Computed values

Task: estimate the r²SCAN-D4//ωB97X-D3(BJ) result for the formation of SnCl3 and GeH3Cl from SnCl4 and GeH3 via gas-phase abstraction (remark: the same calculation in ωB97M-V missed its lab check on activation energies).
Answer: activation enthalpy at 298 K (from separated reactants, doublet path) -11.2 kJ/mol